First-principles data

With HSE06, we obtain for the (001) surface plane of CaNbO<sub>3</sub> [Pnma] (slab thickness = 8.2 Å) a theoretical band gap E<sub>g</sub> of 0.00 eV.

Calculations on Cr<sub>4</sub>Ni [Fmmm] with HSE06 yield a theoretical band gap E<sub>g</sub> of 0.00 eV.

Calculations on the (11-20) surface plane of Nb<sub>4</sub>AgSnC<sub>2</sub> [P-6m2] (slab thickness = 6.3 Å) with HSE06 yield a theoretical band gap E<sub>g</sub> of 0.00 eV.

Calculations on a (111) slab of La<sub>6</sub>CSb<sub>2</sub> (thickness t ≈ 12 Å (ordered-cell indices), Gd substitution at the outermost La sites) with HSE06 yield a theoretical band gap E<sub>g</sub> of 0.00 eV.

With LDA, we obtain for the (100) surface of BeCd3S4 [I-42m] (11.2 Å film) a theoretical band gap E<sub>g</sub> of 0.71 eV.

Calculations on the (010) surface plane of LaNiO<sub>3</sub> [C2/c] (slab thickness = 8.2 Å) with HSE06 (remark: doubtful) yield a theoretical band gap E<sub>g</sub> of 0.35 eV. As measured, bulk LaNiO3 (phase not stated) has a band gap of 0 eV (metallic, no gap).

With r2SCAN+D4, we obtain for AgCuIn<sub>2</sub>Te<sub>2</sub>S<sub>2</sub> [Fmm2] a theoretical band gap E<sub>g</sub> of 0.00 eV.

With r2SCAN, we obtain for the (001) surface plane of Pt<sub>2</sub>Cu [Pnma] (slab thickness = 4.1 Å) a theoretical band gap E<sub>g</sub> of 0.00 eV.